DFT results

- beta-silicon nitride, Ge(Si)–Hf(Si) complex, total spin moment of 0 μB in the 0 charge state and 1 μB in the -1 charge state: hybrid DFT (HSE06) (remark: one charge is never the lowest (negative U); the pair isn't bound at some charges; such barriers missed their lab check, and real ones can be far lower) classical electron capture barrier at charge 0 from the configuration coordinate diagram 0.02 eV, Marcus barrier for electron capture in charge state 0 0.00 eV
- ordered Hf0.5Zr0.5O2 in Pc, Y(Zr)–V(O) complex, O site, 1 Hf + 2 Zr neighbours at a mean 2.11 Å, net moment 1 μB at charge +2 and 0 μB at charge +1: hybrid DFT (HSE06) (remark: such barriers missed their lab check, and real ones can be far lower) classical electron capture barrier at charge +2 from the configuration coordinate diagram 1.65 eV
- beta-Ga2O3 in C2/m, N on O's site next to a vacancy of Ga, on the Ga site with 4 O neighbours at a mean 1.84 Å and the O site with 3 Ga neighbours at a mean 1.87 Å, net spin 1 μB at charge -1 and 0 μB at charge -2, in a metastable form at charge -2: DD-r²SCAN (remark: one charge is never the lowest (negative U); such barriers missed their lab check, and real ones can be far lower) classical electron capture barrier at charge -1 from the configuration coordinate diagram 0.14 eV, Marcus barrier for electron capture in charge state -1 0.12 eV
- c-boron nitride, V(B), total spin moment of 3 μB in the 0 charge state and 2 μB in the -1 charge state: hybrid DFT (HSE06) (remark: the carrier changes its orbital on the way; such barriers missed their lab check, and real ones can be far lower) classical hole trapping barrier from configuration-coordinate potential energy curves, defect charge -1 before capture 2.42 eV, non-radiative hole-capture barrier by Marcus theory, starting from charge state -1 1.62 eV
- HfO2 in Pca21, W on Hf's site, net spin 1 μB at charge -5 and 0 μB at charge -6: HISS (remark: one charge is never the lowest (negative U); the same atoms are lower as another defect; an unsure charge correction; such barriers missed their lab check, and real ones can be far lower) classical electron capture barrier at charge -5 from the configuration coordinate diagram 0.28 eV, Marcus barrier for electron capture in charge state -5 0.16 eV
- silicon, Al(Si)–O(i) complex, total spin moment of 0 μB in the +1 charge state and 1 μB in the 0 charge state: HISS (remark: one charge is never the lowest (negative U); one vibration describes it poorly; from an extrapolated curve; such barriers missed their lab check, and real ones can be far lower) classical electron capture barrier at charge +1 from the configuration coordinate diagram 0.01 eV, Marcus barrier for electron capture in charge state +1 0.00 eV, non-radiative hole-capture barrier by Marcus theory, starting from charge state 0 0.07 eV
- α-Al2O3 in R-3c, Hg on Al's site, net spin 1 μB at charge +2 and 2 μB at charge +1: DD-r²SCAN (remark: such barriers missed their lab check, and real ones can be far lower) classical hole trapping barrier from configuration-coordinate potential energy curves, defect charge +1 before capture 0.00 eV, non-radiative hole-capture barrier by Marcus theory, starting from charge state +1 0.00 eV
- zinc telluride, Ni(Zn), total spin moment of 2 μB in the 0 charge state and 1 μB in the -1 charge state: DFT (r2SCAN) (remark: from an extrapolated curve; such barriers missed their lab check, and real ones can be far lower) classical hole trapping barrier from configuration-coordinate potential energy curves, defect charge -1 before capture 1.02 eV
- rhombohedral perovskite lanthanum aluminate, N(O), total spin moment of 1 μB in the +4 charge state and 0 μB in the +3 charge state: DFT (r2SCAN) (remark: it has rearranged away from the named sites; one charge would lose its carrier to a band; such barriers missed their lab check, and real ones can be far lower) classical electron capture barrier at charge +4 from the configuration coordinate diagram 2.05 eV
- 4H-SiC in P63mc, vanadium (V, which isn't a vacancy) on Si's site next to a vacancy of C, on the hexagonal site of C and the hexagonal site of Si, net spin 1 μB at charge 0 and 0 μB at charge -1: DD-r²SCAN (remark: the spin is unsure; a lower electronic state was found; the carrier changes its orbital on the way; such barriers missed their lab check, and real ones can be far lower) classical electron capture barrier at charge 0 from the configuration coordinate diagram 0.29 eV, Marcus barrier for electron capture in charge state 0 0.37 eV, non-radiative hole-capture barrier by Marcus theory, starting from charge state -1 0.61 eV
- bixbyite indium oxide in Ia-3, F(i), total spin moment of 1 μB in the 0 charge state and 0 μB in the -1 charge state: DFT (r2SCAN) (remark: one vibration describes it poorly; the host also self-traps holes; from an extrapolated curve; such barriers missed their lab check, and real ones can be far lower) classical hole trapping barrier from configuration-coordinate potential energy curves, defect charge -1 before capture 0.11 eV, non-radiative hole-capture barrier by Marcus theory, starting from charge state -1 0.16 eV
- gallium arsenide, Ga(As), total spin moment of 1 μB in the -1 charge state and 0 μB in the -2 charge state: HISS (remark: such barriers missed their lab check, and real ones can be far lower) classical electron capture barrier at charge -1 from the configuration coordinate diagram 0.17 eV, Marcus barrier for electron capture in charge state -1 0.26 eV, non-radiative hole-capture barrier by Marcus theory, starting from charge state -2 0.33 eV
- InGaZnO4 in P2/m, Al on Ga's site next to interstitial F, with its cations ordered, net spin 2 μB at charge +1 and 1 μB at charge 0: DFT (r2SCAN) (remark: the same atoms are lower as another defect; one charge would lose its carrier to a band; from an extrapolated curve; such barriers missed their lab check, and real ones can be far lower) classical hole trapping barrier from configuration-coordinate potential energy curves, defect charge 0 before capture 0.24 eV, non-radiative hole-capture barrier by Marcus theory, starting from charge state 0 0.24 eV
- rutile SnO2 in P42/mnm, Ca on Sn's site, net spin 2 μB at charge +2 and 3 μB at charge +1, in a metastable form at charge +2: HISS (remark: may be a broken-symmetry spin state; the spin is unsure; the carrier's state changes on the way, so the curve is extrapolated; from an extrapolated curve; such barriers missed their lab check, and real ones can be far lower) classical electron capture barrier at charge +2 from the configuration coordinate diagram 0.67 eV
- α-quartz silica in P3221, C(O)–Li(i) complex, total spin moment of 1 μB in the 0 charge state and 0 μB in the -1 charge state: DFT (r2SCAN) (remark: such barriers missed their lab check, and real ones can be far lower) classical electron capture barrier at charge 0 from the configuration coordinate diagram 0.73 eV, Marcus barrier for electron capture in charge state 0 0.77 eV, non-radiative hole-capture barrier by Marcus theory, starting from charge state -1 1.16 eV
- gallium nitride, Sc(Ga)–F(i) complex, total spin moment of 1 μB in the 0 charge state and 0 μB in the -1 charge state: DFT (r2SCAN) (remark: one charge is never the lowest (negative U); from an extrapolated curve; such barriers missed their lab check, and real ones can be far lower) classical hole trapping barrier from configuration-coordinate potential energy curves, defect charge -1 before capture 0.31 eV